DFT results

According to r²SCAN, Ta3SbP6O24 (space group R3) has an ab-plane hole mass of 12 mₑ and a hole effective mass along [001] of 12 mₑ.